{"compound": "Ba3Sr8Ca3", "space_group": "#12", "method": "r²SCAN", "ρλ product along the least favorable axis [×10⁻¹⁶ Ω m²]": 101, "degree of transport spin polarisation [%]": -12}
{"compound": "Ti5MoPt2", "space_group": "#139", "method": "r²SCAN", "ρλ product along the least favorable axis [×10⁻¹⁶ Ω m²]": 22.3}